Simulation summary

Task: estimate the MACE-MPA-0 (machine-learned potential) result for HfO₈SiSn₂ (No. 6) (remark: without LO-TO splitting).
Answer: highest optical phonon frequency at Γ 803 cm^-1

Q: What does DFT (LDA) give for GaLi (No. 227) (remark: without LO-TO splitting)?
A: The highest optical phonon frequency at Γ is 394 cm^-1.